CuMoO$_{4}$-III (space group P-1), T/K = 600 by r²SCAN => lattice thermal conductivity (κ$_{l}$) along [100] 2.7 W/(m·K), b-axis lattice thermal conductivity 3.9 W/(m·K), lattice thermal conductivity along [001] 2.5 W/(m·K)